DFT results

| crystal | symmetry | system | functional | remark | relative energy vs. the P-3m1 ordering with 20% heteroatomic pairs [meV atom⁻¹] |
|---|---|---|---|---|---|
| ordered WS0.5Se1.5 | P3m1 | - | GFN1-xTB (tight binding) | - | -2.893 |
| ordered WSe1.5Te0.5 | P-6m2 | ordering with P3m1 symmetry, 15% of pairs unlike | optB86b-vdW | doubtful: it includes the strain energy of another functional's geometry | -0.113 |
| ordered MoSe0.5Te1.5 | P3m1 | ordering with P3m1 symmetry, 20% of pairs unlike | DFT (LDA) | doubtful: it includes the strain energy of another functional's geometry | -1.283 |